Compound, Symmetry, System, Functional, Calculated band gap [eV]
ordered Sn0.5Ge0.5, "P6_3mc, hexagonal", pressurized to 6 GPa, MS2, 0.00